Simulation summary

Ru 2-mer on clean Ge(100) reconstructed p(2×2) with buckled dimers, putative global minimum, including any reaction with the surface by HSE06+D3(BJ)//r2SCAN+rVV10 (remark: the same calculation in r2SCAN+rVV10 missed its lab check; an atom lies within the surface; it reacts with the surface, and a lower structure may well be missing; the program warned about an electronic state) → Eb/n relative to isolated gas-phase atoms (positive = bound) 4.43 eV
α-cristobalite SiO2(101) with 4.9 single silanols per nm², O atom (in C4H9AlO; bonded to C and Al; accepting an H bond from O) of the adsorbed product of the step O-AlMe(OiPr)* + H → O-AlMe(OCMe2)* + H2 (earlier: AlMe2(OiPr) monomer binds at O-H and loses Me as CH4), coverage 0.61 per nm² by r2SCAN ΔSCF on r2SCAN+rVV10 geometries (remark: its lab check passed, but had no case like this; the product may have lower forms) → O 1s core-electron binding energy (CEBE) from the adsorbate-free substrate's vacuum level on a scale anchored to one measured line 537.07 eV, EB(O 1s) − EB(substrate O 1s) -0.91 eV, initial-state O 1s chemical shift referenced to the substrate signal -0.70 eV, O 1s core-level shift from the substrate line (final-state part only) -0.21 eV
H interstitial near the amorphous Al2O3/amorphous InGaZnO4 interface, on the a-Al2O3 side, 0.1 Å from interface 2, bonds: 1 O at charge +1, 1 Ga at charge -1 by hybrid DFT (HSE06) (remark: one site in one model; one charge is only metastable; the H stays a proton, with its electrons on the stack's own atoms; its depth differs with its charge; this method missed its lab check) → Fermi level above the amorphous InGaZnO4 VBM at which charge states +1 and 0 have equal formation energy 5.25 eV, depth of the (+1/0) defect level below the conduction band edge of amorphous InGaZnO4 -2.62 eV, Fermi level above the amorphous Al2O3 VBM at which charge states +1 and 0 have equal formation energy 5.11 eV, depth of the (+1/0) defect level below the conduction band edge of amorphous Al2O3 0.33 eV
the gas-phase dissociation In(OMe)2 → In(OMe) + OCH3 by r2SCAN-D4//ωB97X-D3(BJ) (remark: not checked against measurements) → dissociation energy at 0 K 1.19 eV
clean W(110), reaction benzaldehyde → C7H5O* + H* (by C-H scission), 1.13 nm² of surface per supercell by rev-vdW-DF2//r2SCAN+rVV10 (remark: r2SCAN+rVV10 missed its lab check on barriers; a lower path may exist) → activation energy from the adsorbed state 0.62 eV, transition-state level, with the zero of energy at the separated reactants -3.61 eV
rutile GeO2 in P42/mnm, W on Ge's site, in its lowest form at each charge by DFT (r2SCAN) (remark: not checked against measurements) → trace of the relaxation volume tensor for q = +1, EF at the VBM 5.9 Å3, relaxation volume for q = +1, EF at the CBM 14.2 Å3
disordered RuO2 layer on Ru(0001), with 3.8 OH per nm² (a model of ruthenium's native oxide), H2 adsorbed, 1.57 nm² of surface per supercell by optB88-vdW//r2SCAN+rVV10 (remark: not checked against measurements; its electronic state is in doubt; one patch of a glass that a learned potential made) → ΔE_ads for the molecularly adsorbed state (negative = stable) -0.15 eV
substitutional point defect Ga_N in an unsupported h-BN monolayer by r2SCAN+rVV10+SOC (remark: such values missed their lab check) → transition level ε(0/+) measured from the VBM 1.07 eV, (+1/0) transition level referenced to vacuum -4.97 eV, transition level ε(-/0) measured from the VBM 3.90 eV, (0/-1) transition level referenced to vacuum -2.14 eV
the reaction SiBr2I2* → SiBrI2* + Br* on Si-terminated TiSi(210) (axes b < c < a) by harmonic transition-state theory on r2SCAN+rVV10//rev-vdW-DF2 (remark: the same calculation in rev-vdW-DF2 missed its lab check on barriers; an adsorbate has partly split; an earlier saddle may be higher; it probably has a faster way to split; the saddle is mainly another motion than the bond's breaking) → log10 of the forward rate constant in s⁻¹ at 200 °C 10.8, log10 of the forward rate constant in s⁻¹ at 300 °C 11.1, log10 of the forward rate constant in s⁻¹ at 400 °C 11.3
wurtzite GaN in P63mc, hexagonal, ruthenium in an interstitial position (Ru(i)), lowest-energy structure taken separately for each charge by DD-r2SCAN (remark: not checked against measurements) → lowest principal value of the defect elastic dipole, q = +2, Fermi energy at the valence-band maximum (expansion positive) 8.0 eV, elastic dipole tensor, middle principal component, q = +2, EF at VBM, positive if the defect expands the lattice 21.9 eV, maximum principal elastic dipole, charge +2, EF − E_VBM = 0 (positive for expansion) 21.9 eV
crystalline Al2O3 in R-3c, etch reaction 1/2 Al2O3(s) + 3 CH3OH(g) → Al(OCH3)3(g) + 1.5 H2O(g) by ωB97M-V//r2SCAN+rVV10 (remark: only r2SCAN+rVV10 has a lab check's verdict) → total reaction energy per atom removed 2.47 eV
step in which adsorbed CHCHCO and adsorbed O react to give adsorbed CCHCO and adsorbed OH on Rh(111) by harmonic transition-state theory on r2SCAN+rVV10//rev-vdW-DF2 (remark: the same calculation in rev-vdW-DF2 missed its lab check on barriers; the slab's lower magnetic state isn't used) → log₁₀(k1/s⁻¹), forward step, per site with θ = 1 for each adsorbed reactant, T = 200 °C -0.6, log₁₀(k1/s⁻¹), forward step, per site with θ = 1 for each adsorbed reactant, T = 300 °C 1.8, log₁₀(k1/s⁻¹), forward step, per site with θ = 1 for each adsorbed reactant, T = 400 °C 3.5, log10 of the site-normalized backward rate constant in s⁻¹ at unit coverages, 300 °C 3.2
amorphous In-Ga-Zn oxide (In:Ga:Zn = 2:1:1), In atom (bonded to 6 O; 2.61 Å from the defect) at interstitial H (charge +1; as a hydroxyl; nearest metals Zn at 2.2 Å, Ga at 2.4 Å, Zn at 2.4 Å, In at 2.6 Å and In at 2.8 Å) by LAK on r2SCAN geometries (remark: such values missed their lab check, which had only other elements; a learned potential made the glass) → ¹¹⁵In quadrupole coupling C_Q (eQV_zz/h) 95 MHz
bare Mo(110), reaction GaMe3 → GaMe2* + Me* (GaMe3 = trimethylgallium) at a full inhibitor layer of (dimethylamino)trimethylsilane (bound by SiMe3(NMe2) → SiC5H14N* + ½ H2; 2.0 per nm²), less one molecule per cell,, 1.54 nm² cell by r2SCAN+rVV10 (remark: not checked against measurements) → energy change of reaction from isolated reactants to adsorbed products -2.88 eV
rutile TiO2 with 1 Ti replaced by Pb and 2 interstitial hydrogen in a supercell of 8 formula units, lowest-energy arrangement identified, zero stress, space group Cm (No. 8), axes of the ideal rutile cell with a ≤ b by DFT-PBEsol (remark: the same calculation in PBEsol on the r2SCAN+rVV10 structure missed its lab check) → ε∞ along a 5.84, bb component of the electronic dielectric tensor 6.13, ε^∞_cc 6.75
Y at an Ru site in a-Ru50Ta50, mean of the per-site values by DFT (r2SCAN) (remark: a learned potential made the glass) → net Bader charge of Y 1.33 e, QTAIM atomic volume of Y 13.1 Å3, Y magmom 0.0 Bohr magnetons, first-neighbour distance of the Y atom 2.66 angstrom